First-principles data

compound	symmetry	system	functional	remark	result
Ga4AlSb5	I-4m2	(100) surface, 8.7 Å film	DFT-LDA	-	EA 4.2 eV
YTaO4	I41md	(110) surface, 9.8 Å film	DFT (PBEsol)	-	E$_{vac}$ − E$_{VBM}$ 7.2 eV
GaB$_{4}$P$_{5}$	R3m, #160	neutral H interstitial defect (H$_\text{i}$), 30-atom host supercell, chemical potentials taken from the elemental phases	DFT (PBEsol)	doubtful: it relaxed to a cell whose proportions differ from the given one's by over 8%	formation energy E$_{f}$ 1.3 eV
Au4Ag3In2	-	(001) film, about 8 Å thick (on the ordered crystal's own axes), with Cu for the outermost Ag	DFT-LDA	-	vacuum work function 4.5 eV
Sc$_{3}$NO$_{3}$	P2$_{1}$/m, #11	(010)-oriented surface, film thickness 7.8 Å	DFT (PBEsol)	-	E$_{vac}$ − E$_{VBM}$ 4.5 eV
SnZnSeTe	P6$_{3}$mc, #186	2D slab, 1L	optB86b-vdW+U	doubtful	EA 4.7 eV
V$_{2}$MnBr$_{6}$	C2/m, #12	neutral antisite Mn on the vanadium sublattice (Mn$_\text{V}$), 27-atom simulation cell	rVV10	not the ground state	net spin magnetisation per cell 35 Bohr magnetons; maximum local spin moment 4.536 Bohr magnetons
AgGa$_{7}$	Fm$\bar{3}$m, #225	Ge replacing Ga (GeGa) (next to 12 Ga), site fraction 1/28	DFT (PBEsol)	doubtful	near-Fermi-level density of states (DOS, window half-width ≈ 0.4 eV) 0.410 states/eV per atom
PdAu$_{2}$Sn$_{6}$	C2/m, #12	(100)-oriented surface, film thickness 10.1 Å	r2SCAN meta-GGA	-	vacuum work function 4.5 eV
Pd2Sn	Pnma	(010) surface, 6.5 Å film	DFT (PBEsol)	-	surface energy σ 1.3 J m⁻²
Al$_{4}$Si$_{4}$Te$_{3}$Se	Pm, #6	-	r²SCAN+rVV10	-	bulk modulus K 34 GPa
CoNi$_{4}$Si$_{10}$	C2/m, #12	-	r2SCAN meta-GGA	-	near-Fermi-level density of states (DOS, window half-width ≈ 0.4 eV) 0.200 states/eV per atom